DFT results

GGA-PBEsol run on CaPd4Sn2 (I4/mcm), Cd substituting for Pd, 1 in 16 (remark: doubtful) finished: ΔE_sub = 0.87 eV